Relaxed structures from a DFT study of Ga on Si's site near the interface of amorphous SiO2 on amorphous InGaZnO4

They can include metastable forms and reference structures, such as a clean host or a free molecule. Learned potentials proposed many of the starting structures, and made any amorphous part.

A periodic cell (Ga21In20O150Si34Zn20, charge -1), relaxed in r2SCAN:
245
Lattice="11 0 0 0 11 0 0 0 26.3236" pbc="T T T"
O 7.531 9.976 0.075
Si 9.22 10.116 0.133
O 4.621 10.237 0.07
O 4.147 4.309 0.444
O 9.584 0.596 0.548
O 6.738 4.567 0.502
O 1.503 7.454 0.525
O 6.204 1.907 0.564
Zn 0.343 5.801 0.57
Ga 6.181 0.139 0.669
O 2.152 2.428 0.676
O 1.997 10.357 0.821
In 5.245 5.979 1.064
O 9.449 6.042 1.096
O 9.871 9.059 1.214
O 6.443 7.694 1.257
Zn 7.241 3.119 1.804
Zn 2.898 3.959 1.912
In 8.475 7.615 1.87
Ga 0.991 8.755 1.887
In 1.935 1.016 2.201
Zn 9.378 1.301 2.232
O 9.051 3.243 2.188
O 1.025 4.769 2.187
O 6.12 10.742 2.469
Zn 4.72 9.34 2.629
O 2.848 8.489 2.803
Ga 10.666 3.676 2.864
O 4.284 5.527 2.855
O 0.216 1.904 3.087
O 0.112 7.531 3.107
O 5.885 2.972 3.163
O 0.817 10.253 3.167
O 3.596 10.993 3.311
O 2.947 2.617 3.406
O 8.192 8.49 3.729
Zn 7.484 10.256 3.813
Ga 5.535 4.602 3.878
O 7.041 5.661 3.929
Zn 0.892 5.929 3.885
Zn 3.719 7.089 3.892
O 8.769 0.674 4.01
In 5.184 1.219 3.959
Ga 2.366 9.846 4.114
O 5.216 8.302 4.325
O 10.453 4.528 4.532
In 10.743 0.57 4.746
In 10.022 8.156 4.771
O 2.442 6.179 5.003
Zn 6.887 7.392 4.953
Ga 2.646 2.259 5.175
In 8.456 4.852 5.283
O 6.319 10.964 5.263
O 1.799 0.628 5.389
O 4.786 4.641 5.545
O 7.245 3.203 5.705
O 2.673 9.03 5.7
O 10.701 9.78 5.81
O 4.332 1.893 5.859
O 8.666 6.884 5.856
Zn 5.125 9.372 5.981
O 0.22 6.996 6.122
In 7.916 1.266 6.233
O 10.081 1.874 6.287
O 1.901 3.567 6.31
Ga 3.169 5.008 6.347
Zn 10.901 3.659 6.383
Ga 1.909 7.547 6.524
Ga 5.684 3.552 6.794
O 6.269 7.963 6.956
In 2.01 10.5 7.222
O 9.444 4.747 7.298
O 8.233 10.538 7.402
O 3.031 6.422 7.49
Ga 9.972 6.615 7.465
O 4.296 10.173 7.548
Ga 4.524 0.997 7.643
O 6.147 1.825 7.643
Zn 10.08 9.811 7.647
O 6.568 4.957 7.773
O 4.008 3.893 7.927
Ga 7.556 8.889 7.875
O 2.766 1.27 8.172
O 1.605 8.652 8.187
Zn 10.325 1.65 8.339
O 9.224 8.13 8.289
O 0.341 0.027 8.446
Ga 2.388 3.032 8.447
Zn 5.703 6.656 8.41
O 8.495 2.234 8.486
Ga 7.986 4.043 8.594
O 0.548 3.254 8.727
O 0.349 6.176 8.77
Ga 6.842 1.473 9.412
In 2.279 6.976 9.412
O 4.358 7.658 9.51
Ga 10.777 4.689 9.644
O 6.855 9.144 9.574
O 5.031 0.725 9.72
In 4.763 9.637 9.731
Zn 4.846 4.116 9.823
O 6.626 3.304 9.946
O 8.947 4.909 9.947
Zn 0.947 9.675 9.959
O 3.114 3.046 10.246
O 6.292 6.157 10.457
O 3.49 5.572 10.58
O 2.839 10.137 10.743
O 10.32 10.341 10.823
O 7.68 0.701 10.876
In 8.378 9.619 10.887
In 3.168 1.141 10.975
O 1.378 8.027 11.082
Ga 7.932 5.861 11.223
O 0.544 4.983 11.31
Ga 4.772 6.754 11.327
O 9.771 2.534 11.406
Zn 2.373 4.284 11.53
O 8.97 7.322 11.652
Ga 10.574 0.909 11.79
In 7.734 2.694 11.79
O 1.274 1.603 11.954
O 4.745 8.519 12.052
In 0.131 6.92 12.326
O 5.702 2.516 12.351
Zn 10.581 3.843 12.595
O 7.601 4.665 12.593
In 2.681 8.96 12.718
O 7.563 9.47 12.802
O 3.598 1.115 13.063
O 4.561 5.736 13.077
O 9.918 0.069 13.37
O 2.173 6.884 13.364
Si 5.106 1.54 13.536
O 2.448 4.185 13.465
Zn 8.506 7.909 13.545
Ga 5.742 9.208 13.527
O 5.925 0.134 13.646
Zn 7.901 0.23 13.606
O 10.211 5.509 13.61
O 10.402 8.405 13.678
O 1.356 10.187 13.767
In 5.945 4.227 13.888
Si 3.103 5.649 13.884
In 1.881 2.024 13.977
O 8.201 2.108 13.976
O 10.842 2.696 14.136
Si 10.814 9.906 14.127
O 6.634 7.774 14.399
O 4.057 9.23 14.51
O 5.109 2.531 14.784
Si 9.44 2.552 14.952
Si 9.739 5.454 15.155
O 8.643 6.656 15.392
O 9.056 4.034 15.502
O 6.34 5.314 15.527
O 3.397 5.721 15.472
Si 6.989 6.743 15.616
O 10.314 10.041 15.678
O 2.064 2.013 15.958
O 0.032 5.672 16.082
Si 4.033 9.701 16.079
O 9.675 1.554 16.197
O 5.354 10.609 16.27
O 2.724 10.525 16.52
O 7.864 10.757 16.529
Si 9.467 0.015 16.651
O 4.347 3.756 16.954
Si 3.575 5.149 16.983
O 6.645 7.417 17.041
Si 2.449 1.019 17.138
O 4.204 8.46 17.088
Si 6.469 0.203 17.258
O 6.292 1.809 17.365
O 2.082 4.979 17.605
Si 0.557 5.508 17.59
Si 4.941 2.58 17.865
Si 5.25 7.507 17.869
O 3.774 1.462 17.982
O 4.458 6.108 17.954
O 1.262 0.955 18.232
O 0.505 7 18.227
O 9.936 10.759 18.165
O 10.59 4.515 18.426
O 6.362 10.574 18.747
Si 10.905 0.72 19.048
O 10.04 2.069 19.268
O 5.335 3.243 19.288
O 5.71 8.087 19.315
O 2.534 8.049 19.602
Si 10.359 3.577 19.729
Si 1.059 7.376 19.685
Si 5.79 9.611 19.909
O 4.251 9.921 20.331
O 3.134 4.207 20.38
O 0.071 8.423 20.417
O 0.248 0.046 20.466
O 1.166 6.023 20.547
O 0.714 3.463 20.597
Si 4.706 3.929 20.592
O 9.192 4.182 20.677
O 5.344 5.39 20.91
Si 3.255 8.771 20.871
Si 1.736 4.605 21.055
Si 0.527 9.706 21.309
O 6.648 9.772 21.257
O 2.089 9.515 21.708
O 4.923 2.942 21.837
O 3.985 7.614 21.751
Si 4.969 6.383 22.133
Si 8.802 3.954 22.241
O 7.533 2.967 22.272
O 1.834 4.731 22.649
O 6.372 6.992 22.613
O 10.721 9.761 22.68
O 6.022 0.856 22.848
Si 6.668 10.38 22.784
Si 6.097 2.467 22.851
O 10.103 3.409 23.027
O 8.425 5.372 22.969
O 8.812 7.991 23.048
O 8.25 10.568 23.113
O 4.269 5.496 23.322
Si 7.777 6.797 23.359
Si 9.364 9.467 23.464
O 5.947 9.419 23.84
Si 2.828 4.967 23.886
O 5.828 3.142 24.264
O 2.851 3.515 24.64
Si 10.359 3.359 24.652
O 2.277 6.234 24.761
O 0.546 2.261 24.879
O 7.475 6.778 24.972
O 2.677 9.03 25.027
O 9.729 9.559 25.026
O 2.822 0.81 25.078
O 8.9 3.113 25.305
O 10.781 4.825 25.285
Si 2.082 2.263 25.383
In 6.077 8.449 25.598
Si 2.667 7.521 25.673
In 8.536 5.054 25.867
Si 3.03 10.392 25.875
Ga 5.481 3.337 25.977
O 4.236 7.335 26.111

A periodic cell (Ga21In20O150Si34Zn20, net moment 1 μB), relaxed in HSE06:
245
Lattice="11 0 0 0 11 0 0 0 26.3236" pbc="T T T"
Si 9.393 10.074 0.058
O 6.79 4.713 0.167
O 7.71 9.943 0.185
O 9.891 0.542 0.306
Zn 8.892 2.084 0.54
O 1.563 7.516 0.515
O 6.878 1.784 0.559
O 4.411 3.861 0.569
Zn 0.391 5.875 0.61
Ga 6.335 0.091 0.758
O 2.111 2.521 0.772
O 2.216 10.466 0.848
In 5.376 5.959 0.989
O 9.498 6.123 1.052
O 6.595 7.628 1.142
O 10.055 9.067 1.171
In 8.575 7.712 1.848
Ga 0.941 8.728 1.936
O 9.067 3.226 2.111
Zn 2.833 3.944 2.099
In 1.897 1.009 2.221
O 0.993 4.774 2.215
O 6.018 10.723 2.508
O 4.302 5.419 2.691
Zn 4.585 9.379 2.76
Ga 10.655 3.613 2.877
O 2.721 8.475 2.868
O 10.998 7.514 3.121
O 0.747 10.276 3.122
O 5.936 2.845 3.157
O 0.423 2.019 3.327
Zn 7.804 2.457 3.291
O 3.494 10.954 3.398
O 3.088 2.556 3.471
O 8.147 8.57 3.67
Ga 5.526 4.506 3.822
Zn 3.637 7.006 3.817
O 6.978 5.615 3.932
Zn 7.391 10.31 3.882
In 5.02 1.208 4.043
Zn 0.748 5.918 3.957
O 8.515 0.88 4.196
Ga 2.212 9.87 4.191
O 5.12 8.213 4.316
O 10.319 4.517 4.511
In 10.596 0.634 4.649
In 9.927 8.165 4.779
Zn 6.824 7.396 4.879
O 2.389 6.115 4.955
Ga 2.519 2.196 5.196
O 6.159 10.914 5.298
O 1.693 0.557 5.418
In 8.373 4.924 5.372
O 4.721 4.574 5.472
O 7.219 3.182 5.606
O 2.587 9.009 5.73
O 10.495 9.855 5.705
O 8.572 6.94 5.821
O 4.214 1.867 5.917
Zn 5.05 9.322 6.008
O 0.161 7.013 6.107
In 7.881 1.276 6.341
O 10.055 1.864 6.305
O 1.828 3.553 6.28
Ga 3.114 4.971 6.314
Zn 10.832 3.652 6.355
Ga 1.854 7.531 6.549
Ga 5.617 3.539 6.764
O 6.224 7.966 6.985
O 9.409 4.789 7.288
In 1.973 10.487 7.274
O 2.958 6.38 7.465
Ga 9.976 6.626 7.506
O 8.147 10.542 7.457
O 6.089 1.849 7.62
Zn 10.01 9.845 7.586
O 4.221 10.154 7.578
Ga 4.472 0.976 7.664
O 6.551 4.926 7.704
O 3.954 3.89 7.905
Ga 7.511 8.879 7.911
O 2.711 1.26 8.193
O 9.198 8.139 8.247
O 1.556 8.624 8.199
Zn 10.313 1.655 8.346
O 8.447 2.243 8.449
Zn 5.696 6.642 8.415
Ga 2.352 3.018 8.462
O 0.28 10.988 8.453
Ga 7.933 4.041 8.613
O 0.519 3.255 8.741
O 0.335 6.165 8.781
Ga 6.776 1.499 9.404
In 2.27 6.969 9.416
O 4.333 7.643 9.507
O 6.832 9.138 9.617
O 4.999 0.716 9.688
Ga 10.758 4.685 9.662
In 4.731 9.621 9.733
Zn 4.794 4.085 9.827
O 6.591 3.317 9.938
O 8.927 4.891 9.934
Zn 0.888 9.642 9.996
O 3.085 3.018 10.252
O 6.297 6.161 10.444
O 3.484 5.558 10.571
O 2.831 10.121 10.748
O 7.641 0.735 10.829
In 8.323 9.718 10.918
O 10.284 10.354 10.87
In 3.132 1.12 11.001
O 1.369 7.994 11.097
Ga 7.926 5.837 11.231
O 0.518 4.969 11.323
Ga 4.773 6.735 11.32
O 9.762 2.499 11.453
Zn 2.35 4.284 11.526
O 8.986 7.257 11.69
In 7.736 2.649 11.819
Ga 10.578 0.892 11.877
O 1.276 1.583 12
O 4.742 8.493 12.055
O 5.72 2.49 12.35
In 0.123 6.902 12.357
Zn 10.563 3.832 12.627
O 7.6 4.622 12.579
In 2.69 8.914 12.727
O 7.574 9.489 12.832
O 3.609 1.124 13.062
O 4.572 5.705 13.062
O 9.928 0.035 13.442
O 2.196 6.855 13.371
Si 5.119 1.527 13.536
O 2.463 4.167 13.455
Zn 8.514 7.899 13.536
Ga 5.752 9.188 13.526
O 5.928 0.123 13.671
O 10.265 5.487 13.671
O 10.407 8.378 13.714
Zn 7.907 0.194 13.812
O 1.372 10.126 13.76
In 5.958 4.213 13.884
Si 3.124 5.621 13.882
In 1.916 2.054 14
O 8.235 2.095 14.024
O 10.868 2.677 14.154
Si 10.843 9.867 14.164
O 6.656 7.746 14.384
O 4.084 9.204 14.513
O 5.123 2.529 14.771
Si 9.479 2.542 14.988
Si 9.773 5.451 15.208
O 8.66 6.636 15.404
O 6.368 5.292 15.509
O 3.429 5.653 15.466
O 9.115 4.02 15.555
Si 7.013 6.719 15.602
O 10.389 10.017 15.728
O 2.108 1.981 15.968
Si 4.065 9.665 16.081
O 9.735 1.539 16.224
O 0.032 5.713 16.165
O 5.399 10.551 16.284
O 2.765 10.498 16.518
O 7.913 10.762 16.453
Si 9.519 0.002 16.663
O 4.391 3.713 16.991
Si 3.606 5.098 16.979
O 6.658 7.393 17.019
Si 2.481 0.982 17.141
O 4.217 8.42 17.084
Si 6.525 0.16 17.241
O 6.316 1.756 17.383
O 2.114 4.931 17.598
Si 0.607 5.499 17.643
Si 5.269 7.466 17.848
Si 4.969 2.525 17.892
O 4.478 6.071 17.939
O 3.796 1.417 18
O 1.283 0.901 18.221
O 9.926 10.763 18.196
O 0.614 6.961 18.337
O 10.644 4.517 18.494
O 6.497 10.497 18.714
Si 10.939 0.697 19.057
O 10.114 2.062 19.307
O 5.366 3.163 19.328
O 5.749 8.031 19.292
O 2.645 8.066 19.641
Si 10.387 3.571 19.773
Si 1.196 7.354 19.773
Si 5.921 9.543 19.875
O 3.138 4.046 20.413
O 4.414 9.921 20.351
O 0.296 0.024 20.471
O 0.21 8.396 20.509
Si 4.723 3.868 20.61
O 0.688 3.508 20.718
O 9.161 4.138 20.68
O 1.358 6.031 20.678
O 5.284 5.369 20.876
Si 3.378 8.81 20.885
Si 1.809 4.559 21.138
O 6.835 9.638 21.191
Si 0.655 9.722 21.334
O 2.228 9.6 21.7
O 4.066 7.646 21.791
O 4.992 2.961 21.902
Si 5.04 6.395 22.093
Si 8.827 3.96 22.252
O 7.578 2.979 22.427
O 6.492 6.966 22.449
O 6.14 0.762 22.596
O 1.999 4.622 22.742
O 10.883 9.785 22.729
Si 6.822 10.312 22.68
O 8.945 7.99 22.834
Si 6.141 2.347 22.85
O 10.16 3.46 23.018
O 8.499 5.379 23
O 8.387 10.555 23.061
Si 7.876 6.858 23.225
O 4.414 5.552 23.361
Si 9.481 9.425 23.391
O 6.123 9.387 23.783
Si 2.967 5.077 23.935
O 5.768 2.698 24.354
Si 10.539 3.536 24.59
O 2.374 6.391 24.694
O 0.744 2.485 24.838
O 7.599 6.933 24.833
O 3.03 3.768 24.942
O 9.734 9.355 24.975
O 2.964 0.977 25.145
O 2.82 9.138 25.068
O 10.835 5.021 25.202
O 9.102 3.243 25.339
Si 2.225 2.411 25.485
In 6.198 8.493 25.57
Si 2.743 7.624 25.687
In 8.63 5.288 25.751
Si 3.193 10.519 25.887
Ga 5.996 3.138 26.037
O 4.296 7.336 26.159
O 4.811 10.341 26.283

A periodic cell (Ga21In20O150Si34Zn20, charge -1), relaxed in HSE06:
245
Lattice="11 0 0 0 11 0 0 0 26.3236" pbc="T T T"
Si 9.364 10.058 0.055
O 6.851 4.705 0.154
O 7.681 9.932 0.175
O 9.855 0.526 0.305
Zn 8.849 2.079 0.431
O 1.564 7.513 0.515
O 6.844 1.806 0.627
Zn 0.421 5.847 0.576
Ga 6.312 0.099 0.74
O 2.087 2.476 0.691
O 4.439 3.986 0.658
O 2.19 10.44 0.827
In 5.338 5.872 0.98
O 9.535 6.127 1.022
O 6.566 7.583 1.148
O 10.028 9.052 1.165
In 8.543 7.677 1.817
Zn 2.969 3.904 1.943
Ga 0.942 8.736 1.913
O 9.132 3.228 2.009
In 1.903 1.016 2.182
O 1.054 4.755 2.175
O 6.009 10.721 2.499
Zn 4.579 9.379 2.744
Ga 10.696 3.616 2.821
O 4.327 5.526 2.799
O 2.725 8.49 2.872
Zn 7.81 2.427 3.078
O 0.034 7.514 3.114
O 0.737 10.286 3.1
O 5.98 2.866 3.245
O 0.456 2.034 3.328
O 3.108 2.555 3.424
O 3.489 10.961 3.387
O 8.15 8.563 3.646
Ga 5.526 4.544 3.832
Zn 3.653 7.042 3.845
Zn 7.408 10.318 3.844
O 7.005 5.627 3.94
Zn 0.823 5.906 3.866
In 5.015 1.222 4.027
O 8.506 0.92 4.123
Ga 2.202 9.882 4.173
O 5.134 8.269 4.347
O 10.346 4.529 4.465
In 10.575 0.647 4.606
In 9.936 8.151 4.749
Zn 6.833 7.407 4.859
O 2.376 6.159 4.992
Ga 2.494 2.2 5.134
In 8.411 4.927 5.333
O 6.204 10.956 5.289
O 1.658 0.565 5.403
O 4.727 4.584 5.499
O 7.236 3.243 5.719
O 2.542 9.033 5.73
O 10.394 9.882 5.665
O 8.577 6.945 5.825
O 4.166 1.836 5.893
Zn 5.09 9.367 6.005
O 0.147 7.063 6.134
O 1.823 3.554 6.249
In 7.854 1.292 6.289
O 10.031 1.882 6.274
Zn 10.834 3.663 6.309
Ga 3.109 4.97 6.314
Ga 1.858 7.525 6.534
Ga 5.644 3.591 6.794
O 6.227 7.991 6.996
O 9.417 4.804 7.289
In 1.961 10.503 7.256
O 2.945 6.375 7.481
Ga 9.955 6.655 7.502
O 8.114 10.598 7.494
Ga 4.449 1.004 7.629
O 6.062 1.872 7.621
Zn 9.98 9.879 7.55
O 4.226 10.175 7.561
O 6.524 4.967 7.782
O 3.938 3.886 7.91
Ga 7.504 8.913 7.912
O 2.701 1.254 8.22
O 1.578 8.649 8.219
Zn 10.297 1.673 8.305
O 9.189 8.176 8.255
O 0.26 0.003 8.424
Zn 5.701 6.682 8.436
O 8.441 2.26 8.454
Ga 2.345 3.018 8.467
Ga 7.943 4.058 8.6
O 0.518 3.266 8.736
O 0.314 6.2 8.797
Ga 6.78 1.501 9.382
In 2.266 6.977 9.415
O 4.329 7.659 9.52
Ga 10.756 4.7 9.648
O 6.817 9.138 9.621
O 4.998 0.723 9.698
In 4.717 9.641 9.703
Zn 4.797 4.096 9.813
O 6.589 3.315 9.947
O 8.926 4.89 9.944
Zn 0.888 9.639 9.966
O 3.084 3.027 10.258
O 6.298 6.182 10.473
O 3.486 5.569 10.577
O 7.64 0.738 10.822
O 2.828 10.126 10.753
In 8.323 9.723 10.894
O 10.29 10.346 10.861
In 3.145 1.124 10.992
O 1.371 7.998 11.108
Ga 7.927 5.842 11.237
O 0.519 4.969 11.317
Ga 4.768 6.745 11.331
O 9.76 2.493 11.454
Zn 2.353 4.293 11.526
O 8.99 7.262 11.689
In 7.73 2.663 11.79
Ga 10.583 0.888 11.859
O 1.278 1.577 11.998
O 4.73 8.491 12.078
O 5.726 2.497 12.369
In 0.12 6.901 12.35
Zn 10.564 3.828 12.614
O 7.603 4.625 12.584
In 2.682 8.919 12.721
O 7.565 9.493 12.81
O 3.612 1.13 13.064
O 4.567 5.704 13.077
O 9.931 0.034 13.43
O 2.191 6.855 13.386
Si 5.118 1.533 13.548
O 2.456 4.168 13.459
Zn 8.51 7.913 13.525
Ga 5.747 9.195 13.529
O 5.928 0.128 13.682
O 10.246 5.484 13.652
O 10.403 8.377 13.716
Zn 7.908 0.205 13.758
O 1.37 10.124 13.774
In 5.959 4.214 13.884
Si 3.118 5.62 13.892
In 1.914 2.054 13.994
O 8.234 2.096 14.015
O 10.868 2.682 14.153
Si 10.838 9.867 14.162
O 6.67 7.767 14.399
O 4.084 9.216 14.523
O 5.116 2.536 14.785
Si 9.476 2.541 14.978
Si 9.768 5.444 15.192
O 8.664 6.633 15.413
O 9.106 4.018 15.547
O 6.363 5.304 15.506
O 3.422 5.641 15.479
Si 7.018 6.725 15.608
O 10.37 10.017 15.724
O 2.114 1.981 15.964
O 0.048 5.693 16.125
Si 4.065 9.675 16.087
O 9.73 1.539 16.216
O 5.389 10.574 16.3
O 2.758 10.496 16.528
O 7.902 10.769 16.478
Si 9.508 0.005 16.662
O 4.388 3.72 17.036
Si 3.599 5.104 16.998
O 6.664 7.389 17.032
Si 2.478 0.985 17.142
O 4.229 8.428 17.085
Si 6.517 0.173 17.259
O 6.31 1.768 17.41
O 2.103 4.947 17.614
Si 0.594 5.52 17.62
Si 4.96 2.525 17.93
O 4.472 6.086 17.948
Si 5.273 7.474 17.857
O 3.788 1.415 18.01
O 1.277 0.911 18.217
O 9.928 10.766 18.192
O 0.593 7.009 18.259
O 10.606 4.559 18.468
O 6.488 10.508 18.731
Si 10.929 0.715 19.049
O 10.101 2.084 19.264
O 5.748 8.043 19.299
O 5.348 3.128 19.382
O 2.623 8.107 19.593
Si 10.356 3.594 19.741
Si 1.172 7.395 19.702
Si 5.906 9.555 19.892
O 4.392 9.931 20.344
O 3.13 4.05 20.433
O 0.277 0.053 20.47
O 0.185 8.425 20.454
O 9.119 4.131 20.645
O 1.336 6.047 20.559
O 0.671 3.536 20.664
Si 4.711 3.858 20.658
O 5.285 5.362 20.877
Si 3.352 8.816 20.861
Si 1.779 4.599 21.091
O 6.804 9.654 21.214
Si 0.626 9.733 21.314
O 4.035 7.638 21.747
O 2.199 9.597 21.679
O 4.965 2.981 21.973
Si 5.01 6.393 22.089
Si 8.799 3.968 22.227
O 7.546 2.996 22.43
O 6.449 6.976 22.471
O 6.117 0.778 22.622
O 1.911 4.747 22.684
O 10.852 9.778 22.705
Si 6.796 10.328 22.709
O 8.907 8.008 22.805
Si 6.124 2.361 22.921
O 8.486 5.401 22.945
O 10.154 3.474 22.956
O 8.369 10.572 23.066
Si 7.854 6.866 23.219
O 4.358 5.547 23.331
Si 9.453 9.429 23.384
O 6.113 9.393 23.811
Si 2.91 5.055 23.902
O 5.807 2.669 24.439
Si 10.526 3.499 24.535
O 2.358 6.348 24.729
O 0.686 2.401 24.781
O 2.941 3.676 24.76
O 7.614 6.937 24.826
O 2.805 9.108 25.046
O 9.716 9.35 24.964
O 2.926 0.919 25.082
O 9.078 3.214 25.243
O 10.841 4.967 25.182
Si 2.189 2.363 25.401
In 6.173 8.451 25.586
In 8.644 5.258 25.74
Si 2.747 7.601 25.688
Si 3.169 10.492 25.862
Ga 5.865 3.189 26.148
O 4.297 7.337 26.153
O 4.782 10.338 26.285

A periodic cell (Ga21In20O150Si34Zn20, charge +1), relaxed in HSE06:
245
Lattice="11 0 0 0 11 0 0 0 26.3236" pbc="T T T"
Si 9.37 10.125 0.069
O 6.691 4.685 0.164
O 7.687 9.99 0.181
O 9.842 0.605 0.301
O 6.781 1.839 0.509
O 1.517 7.55 0.508
Zn 8.8 2.117 0.607
Zn 0.322 5.923 0.661
Ga 6.306 0.135 0.763
O 2.336 2.593 0.858
In 5.338 6.016 0.944
O 2.251 10.572 0.858
O 9.425 6.14 1.08
O 6.591 7.644 1.095
O 10.02 9.116 1.194
In 8.544 7.753 1.868
Ga 0.881 8.72 1.982
O 8.945 3.235 2.183
O 0.872 4.774 2.228
In 1.913 1.037 2.292
Zn 2.688 4.037 2.326
O 5.992 10.721 2.5
O 4.255 5.324 2.569
Zn 4.564 9.378 2.781
Ga 10.553 3.604 2.909
O 2.674 8.474 2.862
O 10.924 7.509 3.128
O 0.733 10.279 3.134
O 5.869 2.806 3.151
O 0.338 1.997 3.271
Zn 7.748 2.477 3.448
O 3.477 10.946 3.431
O 3.007 2.563 3.552
O 8.097 8.569 3.692
Ga 5.483 4.48 3.785
Zn 3.573 6.997 3.811
O 6.92 5.601 3.933
Zn 7.346 10.309 3.906
Zn 0.633 5.918 4.038
In 5.003 1.186 4.087
Ga 2.185 9.861 4.213
O 8.49 0.847 4.252
O 5.07 8.166 4.292
O 10.255 4.492 4.548
In 10.578 0.625 4.662
O 2.373 5.974 4.84
In 9.872 8.18 4.804
Zn 6.777 7.378 4.891
Ga 2.514 2.182 5.29
O 6.093 10.852 5.309
O 1.68 0.544 5.435
O 4.697 4.55 5.446
In 8.301 4.92 5.414
O 7.209 3.129 5.557
O 2.587 8.979 5.732
O 10.535 9.834 5.723
O 8.542 6.932 5.824
O 4.223 1.871 5.957
Zn 4.993 9.281 6.023
O 0.152 6.976 6.073
O 10.065 1.841 6.328
O 1.807 3.545 6.343
Ga 3.092 4.974 6.286
In 7.901 1.268 6.393
Zn 10.804 3.639 6.385
Ga 1.793 7.567 6.604
Ga 5.573 3.505 6.754
O 6.205 7.946 6.978
O 9.391 4.777 7.291
In 1.965 10.488 7.301
O 2.928 6.39 7.419
O 8.152 10.502 7.432
Ga 9.966 6.6 7.505
O 6.092 1.83 7.627
O 6.566 4.899 7.64
Zn 10.012 9.829 7.606
O 4.185 10.134 7.601
Ga 4.474 0.948 7.71
O 3.954 3.909 7.906
Ga 7.499 8.854 7.911
O 2.703 1.271 8.184
O 9.193 8.115 8.233
O 1.516 8.618 8.204
Zn 10.316 1.647 8.39
Zn 5.69 6.611 8.404
O 8.444 2.231 8.452
Ga 2.341 3.032 8.457
O 0.274 10.976 8.478
Ga 7.914 4.029 8.621
O 0.505 3.245 8.766
O 0.339 6.143 8.76
Ga 6.76 1.502 9.424
In 2.263 6.953 9.419
O 4.321 7.624 9.485
O 6.831 9.136 9.617
O 4.989 0.703 9.691
Ga 10.745 4.681 9.673
Zn 4.779 4.074 9.84
In 4.729 9.597 9.769
O 6.579 3.321 9.93
O 8.916 4.897 9.924
Zn 0.869 9.645 10.032
O 3.075 3.013 10.246
O 6.29 6.149 10.421
O 3.468 5.549 10.568
O 2.818 10.118 10.746
O 7.631 0.738 10.835
In 8.31 9.726 10.938
O 10.268 10.366 10.888
In 3.106 1.117 11.005
O 1.358 7.988 11.086
Ga 7.918 5.835 11.228
O 0.506 4.976 11.328
Ga 4.768 6.722 11.309
O 9.755 2.507 11.46
Zn 2.331 4.271 11.524
O 8.98 7.251 11.694
In 7.736 2.636 11.846
Ga 10.567 0.901 11.903
O 1.265 1.595 12.007
O 4.748 8.498 12.021
O 5.71 2.487 12.334
In 0.119 6.905 12.366
Zn 10.555 3.842 12.64
O 7.596 4.62 12.575
In 2.689 8.913 12.724
O 7.581 9.493 12.853
O 4.571 5.704 13.043
O 3.6 1.119 13.057
O 2.198 6.858 13.353
O 9.921 0.039 13.464
Si 5.113 1.522 13.52
O 2.462 4.167 13.45
Zn 8.515 7.893 13.54
Ga 5.754 9.183 13.51
O 5.924 0.12 13.657
O 10.293 5.492 13.7
O 10.408 8.384 13.719
O 1.372 10.133 13.741
Zn 7.901 0.185 13.885
In 5.95 4.209 13.877
Si 3.123 5.623 13.865
In 1.915 2.056 14.009
O 8.232 2.1 14.043
O 10.865 2.678 14.156
Si 10.85 9.871 14.167
O 6.636 7.715 14.346
O 4.081 9.193 14.488
O 5.12 2.521 14.756
Si 9.482 2.551 15.001
Si 9.777 5.463 15.23
O 3.43 5.665 15.447
O 8.65 6.642 15.389
O 6.37 5.276 15.506
O 9.127 4.029 15.572
Si 7.002 6.71 15.578
O 10.431 10.025 15.741
O 2.086 1.977 15.98
Si 4.062 9.648 16.059
O 9.748 1.551 16.238
O 0.005 5.749 16.223
O 5.418 10.504 16.262
O 7.936 10.761 16.39
O 2.778 10.5 16.497
Si 9.541 0.008 16.657
O 4.388 3.698 16.935
Si 3.61 5.086 16.949
O 6.641 7.401 16.984
Si 2.485 0.974 17.14
O 4.187 8.396 17.058
Si 6.546 0.139 17.196
O 6.323 1.732 17.332
O 2.125 4.91 17.578
Si 0.625 5.485 17.673
Si 4.984 2.519 17.833
Si 5.253 7.452 17.813
O 4.482 6.049 17.919
O 3.809 1.418 17.985
O 1.3 0.865 18.236
O 9.914 10.771 18.199
O 0.656 6.913 18.43
O 10.695 4.48 18.533
O 6.557 10.476 18.669
Si 10.953 0.666 19.071
O 5.412 3.199 19.245
O 5.738 8.016 19.255
O 10.159 2.042 19.369
O 2.693 8.066 19.667
Si 10.445 3.549 19.818
Si 1.265 7.321 19.846
Si 5.97 9.522 19.822
O 4.479 9.949 20.32
O 3.189 3.995 20.417
Si 4.788 3.888 20.538
O 0.3 10.97 20.476
O 0.278 8.344 20.604
O 9.238 4.144 20.735
O 0.739 3.497 20.784
O 5.29 5.409 20.811
O 1.483 6.019 20.785
Si 3.44 8.854 20.873
O 6.911 9.545 21.123
Si 1.889 4.518 21.176
Si 0.71 9.707 21.37
O 2.297 9.641 21.7
O 5.13 2.998 21.821
O 4.152 7.706 21.791
Si 5.135 6.454 22.017
Si 8.905 3.945 22.299
O 6.609 6.966 22.346
O 6.219 0.712 22.383
O 7.696 2.916 22.455
Si 6.888 10.265 22.586
Si 6.234 2.274 22.731
O 2.142 4.536 22.805
O 10.964 9.779 22.783
O 9.043 7.954 22.885
O 8.444 10.517 22.994
O 10.236 3.477 23.096
O 8.521 5.344 23.061
Si 7.933 6.849 23.221
O 4.527 5.638 23.338
Si 9.542 9.419 23.403
O 6.164 9.392 23.72
Si 3.079 5.227 23.883
O 5.788 2.499 24.238
Si 10.567 3.636 24.668
O 2.41 6.449 24.673
O 7.557 6.934 24.811
O 0.851 2.663 24.95
O 3.233 3.844 25.031
O 9.732 9.397 24.997
O 2.989 1.024 25.138
O 2.772 9.196 25.077
O 10.829 5.135 25.226
O 9.146 3.304 25.426
In 6.217 8.558 25.538
Si 2.277 2.401 25.601
Si 2.712 7.691 25.708
Ga 5.982 3.145 25.843
In 8.561 5.32 25.784
Si 3.207 10.556 25.894
O 4.249 4.108 26.025
O 4.259 7.422 26.18
O 4.823 10.364 26.232
